First-principles data

Compound & Space group & Case & Theory & Remark & Surface energy [J/m2] \\
\hline
C49-Si2Ti & - & (001) surface, 5.4-Å-thick slab & DFT (PBE) & - & 1.70 \\
wurtzite CdTe & - & (10-10) surface, 12.1-Å-thick slab & MACE-MPA-0 (machine-learned potential) & - & 0.15 \\
rutile O2Sn & P4_2/mnm & (100) surface, 7.2-Å-thick slab & DFT (r2SCAN) & doubtful: it includes the strain energy of another functional's geometry & 1.47 \\
CGeSi2 & P3m1 & (11-20) surface, 3.5-Å-thick slab & DFT (PBE) & - & 0.31 \\
AsGa3P2 & Cmc2_1 & (100) surface, 11.6-Å-thick slab & DFT (PBEsol) & - & 0.76 \\
cubic InN & - & (110) surface, 10.6-Å-thick slab & MS2 & doubtful: it includes the strain energy of another functional's geometry & 1.46 \\
NiW & P4/mmm & (110) surface, 5.6-Å-thick slab & AM05 & doubtful: it includes the strain energy of another functional's geometry & 3.47 \\
Cd2S5Zn3 & R3m & (11-20) surface, 7.8-Å-thick slab & PET-MAD-S 1.6+D3(BJ) (machine-learned potential) & - & 0.56 \\
A-type O3Sc2 & - & (0001) surface, 16.7-Å-thick slab & WC & doubtful: it includes the strain energy of another functional's geometry & 0.62 \\
NiPdSi2 & P2_1/m & (010) surface, 6.8-Å-thick slab & DFT (LDA) & doubtful: it includes the strain energy of another functional's geometry & 1.83 \\
C2PbSi & R3m & (11-20) surface, 6.8-Å-thick slab & DFT (PBEsol) & - & 0.59 \\
argutite (GeO2) & - & (001) surface, 4.3-Å-thick slab & PET-MAD-S 1.6 (machine-learned potential) & - & 2.47 \\
GaLuO3 & C2/m & (001) surface, 6.0-Å-thick slab & PBE+D3(BJ) & doubtful: it includes the strain energy of another functional's geometry & 1.56 \\
rutile O2V & P4_2/mnm & (100) surface, 11.3-Å-thick slab & DFT (PBEsol) & - & 0.70 \\
Ca2Cl2CuO2 & I4/mmm & (100) surface, 3.8-Å-thick slab & AM05 & doubtful: it includes the strain energy of another functional's geometry & 0.59 \\
rock-salt BiY & - & (001) surface, 6.3-Å-thick slab & revPBE & doubtful: it includes the strain energy of another functional's geometry & 0.38 \\
GaInN2 & P3m1 & (11-20) surface, 5.0-Å-thick slab & WC & doubtful: it includes the strain energy of another functional's geometry & 1.53 \\
AlCuNi & Imm2 & (100) surface, 5.5-Å-thick slab & DFT (PBE) & - & 1.79 \\
anticotunnite Rb2S & - & (010) surface, 10.1-Å-thick slab & PBE+D3 & doubtful: it includes the strain energy of another functional's geometry & 0.43 \\
CuSi2Zr & P4/nmm & (100) surface, 3.7-Å-thick slab & DFT (PBEsol) & - & 1.91 \\
WC-type NW & - & (11-20) surface, 5.7-Å-thick slab & DFT (PBE) & - & 1.65 \\
O4SiTi & C2/m & (100) surface, 4.4-Å-thick slab & DFT (PBEsol) & - & 1.26 \\
Co9Cu & Amm2 & (010) surface, 18.8 Å film & EAM (force field) & - & 2.31 \\
NbWO4 & Cmmm & (100) surface, 6.9 Å film & PET-MAD-S 1.6 (machine-learned potential) & - & 1.82 \\
Ni3Sn & Pmmn & (100) surface, 10.5 Å film & DFT (LDA) & doubtful: it includes the strain energy of another functional's geometry & 1.86 \\
MnP-type NiSi & Pnma & (100) surface, 7.7 Å film & DFT (PBEsol) & - & 2.43 \\
NbP & I4_1md & (110) surface, 8.3-Å-thick slab & SevenNet-0 (machine-learned potential) & - & 1.64 \\
HfO4Ti & C2/m & (100) surface, 15.1-Å-thick slab & SevenNet-0+D3(BJ) (machine-learned potential) & - & 1.18 \\
brannerite CdO6V2 & - & (010) surface, 3.5-Å-thick slab & DFT (PBE) & doubtful: it includes the strain energy of another functional's geometry & 0.43 \\
Fe2Co & Fmmm & (010) surface, 10.1 Å film & PW91 & doubtful: it includes the strain energy of another functional's geometry & 2.31 \\
AlGa2Sb3 & Imm2 & (100) surface, 4.3-Å-thick slab & PBEsol+D3(BJ) & doubtful: it includes the strain energy of another functional's geometry & 0.74 \\
CuO2Sr & Cmcm & (001) surface, 4.0-Å-thick slab & optB86b-vdW & doubtful: it includes the strain energy of another functional's geometry & 1.02 \\